According to PET-OMat-S (machine-learned potential), zinc silicon nitride [P3m1, No. 156] has an incompressibility of 162 GPa.
At the PET-OMAD-S (machine-learned potential) level, Hg4MgSeTe4 [R3m] shows an incompressibility of 42 GPa.
At the DFT (PBEsol) level, L12 TiPt₃ [Pm3̄m, No. 221] (using the TiAl₃ cell parameters) shows an incompressibility of 219 GPa.
According to vdW-DF2, L12 Ni₃Ge has an incompressibility of 157 GPa.
At the PET-MAD-S 1.6 (machine-learned potential) level, Ga1 N4 Sc3 [Pmmm, No. 47] (using the Sc₃InN₄ cell parameters) shows an incompressibility of 153 GPa.
According to PET-OMat-S (machine-learned potential), MgZnO2 [R-3m] has an incompressibility of 153 GPa.
At the MACE-MPA-0 (machine-learned potential) level, Au2 Ba1 O5 Y1 [P4/mmm, No. 123] shows an incompressibility of 93 GPa.
At the MACE-MPA-0 (machine-learned potential) level, Mo1 N3 Zr2 [I4/mmm, No. 139] shows an incompressibility of 269 GPa.